Computed values

HISS gives the orthorhombic Cu2 Ti1 (100) surface (#63) (slab thickness = 3.9 Å) (remark: doubtful: it includes the strain energy of another functional's geometry) a surface energy of 2.0 J/m2.

PET-MAD-S 1.6 (machine-learned potential) predicts that the orthorhombic Ge1 Ir1 Y1 (010) surface (#62) (slab thickness = 4.3 Å) has a surface energy of 1.5 J/m2.

vdW-DF2 predicts that the (10-10) surface of Sc8Te (P-62m) (21.7 Å film) (remark: doubtful: it includes the strain energy of another functional's geometry) has a surface energy of 1.2 J/m2.

DFT (PBEsol) predicts that the triclinic Al2 Au8 Zn1 (100) surface (#2) (slab thickness = 9.0 Å) (remark: doubtful: the cells may differ in a second way, such as a distortion that only some of them made, so their differences needn't come from the stated change) has a surface energy of 1.0 J/m2.

r2SCAN+D3(BJ)-ATM gives the orthorhombic Mo3 Nb2 Ti1 (010) surface (#35) (slab thickness = 6.8 Å) a surface energy of 2.9 J/m2.

PET-MAD-S 1.6 (machine-learned potential) predicts that the monoclinic Pb6 S5 (110) surface (#12) (slab thickness = 17.6 Å) has a surface energy of 0.2 J/m2.

DFT-LDA predicts that the trigonal Ga2 Ge2 La1 (11-20) surface (#164) (slab thickness = 8.8 Å) (remark: doubtful: it includes the strain energy of another functional's geometry) has a surface energy of 0.9 J/m2.

DFT (PBEsol) predicts that the (100) surface of CuIrS2 (C2/m) (11.7 Å film) has a surface energy of 1.0 J/m2.

PET-MAD-S 1.6 (machine-learned potential) gives the orthorhombic N3 Ta1 Zr1 (100) surface (#62) (slab thickness = 5.7 Å) a surface energy of 1.3 J/m2.

HISS predicts that the hexagonal Cu1 Pt3 Y2 (10-10) surface (#194) (slab thickness = 14.1 Å) (remark: doubtful: it includes the strain energy of another functional's geometry) has a surface energy of 1.7 J/m2.

PET-OMat-S (machine-learned potential) predicts that the tetragonal Ga2 Sn1 Te1 (110) surface (#122) (slab thickness = 10.9 Å) has a surface energy of 0.4 J/m2.

PBEsol+D3 predicts that the rhombohedral ordered Cd0.25Zn0.75Te (11-20) surface (#160) (slab thickness = 8.7 Å) (remark: doubtful: it includes the strain energy of another functional's geometry) has a surface energy of 0.5 J/m2.

HSE06 hybrid DFT gives the trigonal N2 O1 Ti6 (10-10) surface (#162) (slab thickness = 4.5 Å) (remark: doubtful: it includes the strain energy of another functional's geometry) a surface energy of 2.8 J/m2.

DFT-LDA predicts that the (100) surface of Ca4Zn3In (I4/mmm) (13.0 Å film) (remark: doubtful: it includes the strain energy of another functional's geometry) has a surface energy of 1.0 J/m2.

r2SCAN meta-GGA predicts that the tetragonal Cu4 Ni5 (001) surface (#139) (slab thickness = 7.0 Å) has a surface energy of 2.1 J/m2.

N12 predicts that the orthorhombic Ni1 Sc3 Zn2 (100) surface (#65) (slab thickness = 11.6 Å) (remark: doubtful: it includes the strain energy of another functional's geometry) has a surface energy of 1.4 J/m2.

r2SCAN+D3(BJ)-ATM gives the monoclinic Ga1 La3 O1 (110) surface (#12) (slab thickness = 12.4 Å) a surface energy of 1.0 J/m2.

r2SCAN meta-GGA predicts that the orthorhombic La1 Pt2 Y1 (010) surface (#38) (slab thickness = 7.6 Å) has a surface energy of 1.2 J/m2.

HSE06 hybrid DFT predicts that the (010) surface of Y6N5F (C2/m) (15.5 Å film) (remark: doubtful: it includes the strain energy of another functional's geometry) has a surface energy of 2.5 J/m2.

r2SCAN meta-GGA predicts that the tetragonal C4 Mo1 Nb2 Ti1 (100) surface (#119) (slab thickness = 6.6 Å) has a surface energy of 1.5 J/m2.

vdW-DF2 gives the (10-11) facet of trigonal sodium bismuthide (Na3Bi) (#165) (slab thickness = 10.3 Å) (remark: doubtful: it includes the strain energy of another functional's geometry) a surface energy of 0.4 J/m2.

DFT-LDA predicts that the tetragonal In2 Ir3 V1 (110) surface (#123) (slab thickness = 6.2 Å) (remark: doubtful: it includes the strain energy of another functional's geometry) has a surface energy of 2.3 J/m2.

PET-MAD-S 1.6 (machine-learned potential) gives the cubic Lu1 Mo1 O6 Ra2 (110) surface (#225) (slab thickness = 8.9 Å) a surface energy of 1.3 J/m2.

DFT (PBEsol) predicts that the tetragonal Br4 Cs2 I2 Sn1 (100) surface (#139) (slab thickness = 15.9 Å) has a surface energy of 0.1 J/m2.